Computed values

According to r2SCAN with HSE06's opening, the amorphous-SiO₂/mostly crystalline HfO₂ interface with an oxide layer of Al and Ge in a 75:25 ratio (remark: a learned potential made the glass) has a computed band gap of the slab of 4.925 eV.

According to r2SCAN+rVV10, I41/amd HfSiO4(101) on Im-3m Ta(110) (remark: this method missed its lab check) has an out-of-plane static dielectric constant of the film material (bulk value) of 11.4 and a bulk high-frequency dielectric constant of the film material along the film normal of 3.77.